| compound | symmetry | system | theory | remark | result |
|---|---|---|---|---|---|
| rhombohedral MoS2 | - | Ar in an interstitial position (Ar_i), with the pure elements as reservoirs | r2SCAN+rVV10 with HSE06 band edges | a lower state may be missing; not converged with the cell's size; not checked against measurements | midgap formation energy 4.15 eV; favoured charge state with the Fermi energy at the middle of the band gap 0.00 e |
| AlSb | F-43m | Re on Al's site, with the pure elements as reservoirs | r2SCAN+rVV10 with HSE06 band edges | not checked against measurements | midgap formation energy 3.96 eV; favoured charge state with the Fermi energy at the middle of the band gap 0.00 e |
| GaAlSb2 | P-4m2, #115 | Mg substitutional on Al (Mg_Al), an ordered alloy, with the pure elements as reservoirs | rev-vdW-DF2 with HSE06 band edges | not checked against measurements | midgap formation energy 0.18 eV; favoured charge state with the Fermi energy at the middle of the band gap -1 e |
| galena (PbS) | - | Au substitutional on Pb (Au_Pb), with the pure elements as reservoirs | r2SCAN+rVV10 with HSE06 band edges | not checked against measurements | midgap formation energy 1.71 eV; favoured charge state with the Fermi energy at the middle of the band gap -1 e |
| antimonselite (Sb2Se3) | - | C substitutional on Se (C_Se), on the 4c site with 3 Sb neighbours at a mean 2.87 Å, with the pure elements as reservoirs | r2SCAN+rVV10 with HSE06 band edges | not checked against measurements | midgap formation energy 4.15 eV; favoured charge state with the Fermi energy at the middle of the band gap -2 e |
| zinc-blende ZnS | F-43m | interstitial Fe, with the pure elements as reservoirs | hybrid DFT (HSE06) | a lower state may be missing; a hybrid suits this metal reservoir poorly; not checked against measurements | midgap formation energy 1.98 eV; favoured charge state with the Fermi energy at the middle of the band gap 1 e; defect formation energy of the +2 charge state for E_F at the valence band edge -1.19 eV; defect formation energy of the +1 charge state for E_F at the valence band edge 0.29 eV; defect formation energy of the 0 charge state for E_F at the valence band edge 3.55 eV |
| Ge4SeS3 | P-1, #2 | Pd in an interstitial position (Pd_i), an ordered alloy, with the pure elements as reservoirs | r2SCAN+rVV10 with HSE06 band edges | a lower state may be missing; not checked against measurements | midgap formation energy 0.39 eV; favoured charge state with the Fermi energy at the middle of the band gap 0.00 e |
| Aurivillius-phase SrBi2Ta2O9 | Cmc21, #36 | Ag in an interstitial position (Ag_i), with the pure elements as reservoirs | r2SCAN with HSE06 band edges | a lower state may be missing; not checked against measurements | midgap formation energy 1.77 eV; favoured charge state with the Fermi energy at the middle of the band gap 1 e |
| rhombohedral BaTiO3 | R3m, #160 | Zn substitutional on Ba (Zn_Ba), with the pure elements as reservoirs | rev-vdW-DF2 with HSE06 band edges | not checked against measurements | midgap formation energy 5.59 eV; favoured charge state with the Fermi energy at the middle of the band gap 0.00 e |
| MgZnO2 | Pmc21, #26 | K in an interstitial position (K_i), an ordered alloy, with the pure elements as reservoirs | hybrid DFT (HSE06) | a lower state may be missing; not checked against measurements | midgap formation energy 2.59 eV; favoured charge state with the Fermi energy at the middle of the band gap 1 e; defect formation energy of the +1 charge state for E_F at the valence band edge 0.66 eV |
| cubic CeO$_2$ | - | lead replacing cerium, best-case growth conditions for incorporation, μ_Pb = -1.39 eV and μ_Ce = -8.97 eV with the elemental standard states as zero | r2SCAN with HSE06 band edges | not checked against measurements | midgap formation energy 1.67 eV |
| In3AlAs4 | P-43m | Er on Al's site, an ordered alloy, with the pure elements as reservoirs | r2SCAN+rVV10 with HSE06 band edges | the guest's 4f shell is frozen; not checked against measurements | midgap formation energy -0.76 eV; favoured charge state with the Fermi energy at the middle of the band gap 0.00 e |
| ZnSe | - | Pb substitutional on Zn (Pb_Zn), with the pure elements as reservoirs | r2SCAN with HSE06 band edges | not checked against measurements | midgap formation energy 1.86 eV; favoured charge state with the Fermi energy at the middle of the band gap 0.00 e |
| GaAl3P4 | P-43m | I on P's site, an ordered alloy, with the pure elements as reservoirs | r2SCAN with HSE06 band edges | not converged with the cell's size; not checked against measurements | midgap formation energy 2.04 eV; favoured charge state with the Fermi energy at the middle of the band gap 2 e |
| Al2SbAs | P-4m2 | Er on Al's site, an ordered alloy, with the pure elements as reservoirs | hybrid DFT (HSE06) | the guest's 4f shell is frozen; not checked against measurements | midgap formation energy -0.28 eV; favoured charge state with the Fermi energy at the middle of the band gap 0.00 e; defect formation energy of the 0 charge state for E_F at the valence band edge -0.28 eV |
| InAl3As4 | P-43m, #215 | Pt in an interstitial position (Pt_i), an ordered alloy, with the pure elements as reservoirs | hybrid DFT (HSE06) | a lower state may be missing; a hybrid suits this metal reservoir poorly; not checked against measurements | midgap formation energy 1.00 eV; favoured charge state with the Fermi energy at the middle of the band gap 0.00 e; defect formation energy of the +1 charge state for E_F at the valence band edge 0.60 eV; defect formation energy of the 0 charge state for E_F at the valence band edge 1.00 eV; defect formation energy of the -1 charge state for E_F at the valence band edge 3.12 eV |
| Bi3SbTe6 | R-3m | interstitial W, an ordered alloy, with the pure elements as reservoirs | r2SCAN+rVV10 with HSE06 band edges | a lower state may be missing; not checked against measurements | midgap formation energy 2.90 eV; favoured charge state with the Fermi energy at the middle of the band gap 2 e |
| Zn2SnO4 | P4122, #91 | Ba substitutional on Zn (Ba_Zn), on the 4c site with 4 O neighbours at a mean 1.99 Å, with the pure elements as reservoirs | r2SCAN with HSE06 band edges | not converged with the cell's size; not checked against measurements | midgap formation energy -1.35 eV; favoured charge state with the Fermi energy at the middle of the band gap 0.00 e |
| rhombohedral Bi2Se3 | R-3m | interstitial H, with the pure elements as reservoirs | r2SCAN+rVV10 with HSE06 band edges | a lower state may be missing; not checked against measurements | midgap formation energy 0.41 eV; favoured charge state with the Fermi energy at the middle of the band gap 1 e |
| Zn4SeS3 | P-43m, #215 | O in an interstitial position (O_i), an ordered alloy, with the pure elements as reservoirs | r2SCAN with HSE06 band edges | a lower state may be missing; not checked against measurements | midgap formation energy 0.12 eV; favoured charge state with the Fermi energy at the middle of the band gap 0.00 e |
| HfZrO4 | P-1, #2 | Ce substitutional on Hf (Ce_Hf), an ordered alloy, with the pure elements as reservoirs | hybrid DFT (HSE06) | a hybrid suits this metal reservoir poorly; not checked against measurements | midgap formation energy 0.53 eV; favoured charge state with the Fermi energy at the middle of the band gap 0.00 e; defect formation energy of the 0 charge state for E_F at the valence band edge 0.53 eV; defect formation energy of the -1 charge state for E_F at the valence band edge 4.10 eV |
| MgZn3Se4 | P-43m | Ru on Zn's site, an ordered alloy, with the pure elements as reservoirs | hybrid DFT (HSE06) | a hybrid suits this metal reservoir poorly; not checked against measurements | midgap formation energy 2.77 eV; favoured charge state with the Fermi energy at the middle of the band gap 0.00 e; defect formation energy of the +2 charge state for E_F at the valence band edge 1.53 eV; defect formation energy of the +1 charge state for E_F at the valence band edge 1.94 eV; defect formation energy of the 0 charge state for E_F at the valence band edge 2.77 eV; defect formation energy of the -1 charge state for E_F at the valence band edge 4.83 eV |
| MgAl2O4 spinel | Fd-3m, #227 | Re substitutional on Al (Re_Al), with the pure elements as reservoirs | r2SCAN with HSE06 band edges | not checked against measurements | midgap formation energy 6.14 eV; favoured charge state with the Fermi energy at the middle of the band gap 1 e |
| Ga7AlAs8 | F-43m | Ru on Ga's site, an ordered alloy, on the 4a site with 4 As neighbours at a mean 2.46 Å, with the pure elements as reservoirs | hybrid DFT (HSE06) | a hybrid suits this metal reservoir poorly; not checked against measurements | midgap formation energy 2.11 eV; favoured charge state with the Fermi energy at the middle of the band gap 0.00 e; defect formation energy of the +1 charge state for E_F at the valence band edge 1.43 eV; defect formation energy of the 0 charge state for E_F at the valence band edge 2.11 eV; defect formation energy of the -1 charge state for E_F at the valence band edge 3.47 eV |